Computed values

crystal	symmetry	functional	result
Na<sub>3</sub>Pa<sub>2</sub>TaN<sub>6</sub>	C2/m	DFT (r2SCAN)	electrons per atom (filled shells, Pa 6d) 1.9; band centre from the valence band top (filled shells, Pa 6d) -2.93 eV; electrons per atom (filled shells, Pa 5f) 1.6; band centre from the valence band top (filled shells, Pa 5f) -1.45 eV; electrons per atom (filled shells, Ta 5d) 2.8; band centre from the valence band top (filled shells, Ta 5d) -2.99 eV
NaYMnBr<sub>6</sub>	P-31c	r2SCAN+U+rVV10	electron effective mass 2.40 m_e
Ba<sub>2</sub>SrAu<sub>3</sub>	P-3m1	DFT (r2SCAN)	mean Bader charge (Ba) 1.22 e; mean Bader charge (Sr) 1.37 e; mean Bader charge (Au) -1.27 e
CsH3P2O6	P-1	DFT (r2SCAN)	distance to the next valence band 0.27 eV
HfNbCr	Imma	DFT (r2SCAN)	mean Bader basin volume (Hf) 16.7 Å³; mean Bader basin volume (Nb) 20.3 Å³; mean Bader basin volume (Cr) 16.8 Å³
WRh<sub>4</sub>Zn<sub>3</sub>	P4/mmm	DFT (r2SCAN)	interband ε2 (0.5 eV) 34; interband ε2 (0.75 eV) 25; interband ε2 (1 eV) 27; interband ε2 (1.25 eV) 27; interband ε2 (1.5 eV) 23; interband ε2 (2 eV) 28
Cr3S4-type Co<sub>3</sub>Se<sub>4</sub>	-	DFT (r2SCAN)	log moment slope with log volume 0.74; hydrostatic bulk modulus 78.0 GPa
Zr2V2GeSi	P4mm	DFT (r2SCAN)	electrons per atom (filled shells, Ge 4p) 3.2; band centre from the Fermi level (filled shells, Ge 4p) -3.01 eV; electrons per atom (filled shells, Si 3p) 3.1; band centre from the Fermi level (filled shells, Si 3p) -2.97 eV
Ca<sub>2</sub>Cu<sub>4</sub>GeSb<sub>3</sub>	P-4m2	DFT (r2SCAN)	electrons per atom (filled shells, Sb 5s) 1.7; band centre from the Fermi level (filled shells, Sb 5s) -9.86 eV; electrons per atom (filled shells, Sb 5p) 4.2; band centre from the Fermi level (filled shells, Sb 5p) -3.29 eV
FeCu	Cmme	DFT (r2SCAN)	electrons per atom (filled shells, Fe 3d) 6.7; band centre from the Fermi level (filled shells, Fe 3d) -2.79 eV; electrons per atom (filled shells, Cu 3d) 9.8; band centre from the Fermi level (filled shells, Cu 3d) -3.19 eV
Sr5MgIn4	P4/mmm	DFT (r2SCAN)	nearest neighbours (Sr–In) 3.49 Å; nearest neighbours (Sr–Mg) 3.63 Å
CaNi<sub>2</sub>O<sub>3</sub>(O<sub>2</sub>)	Pmmn	r2SCAN+U	field gradient Vzz (Ca) 5.32 ×10²¹ V/m²; field gradient's asymmetry (Ca) 0.75; quadrupole coupling size (Ca) 5.25 MHz; highest NQR line (Ca) 1.06 MHz; field gradient Vzz (Ni) 0.97 ×10²¹ V/m²; field gradient's asymmetry (Ni) 0.13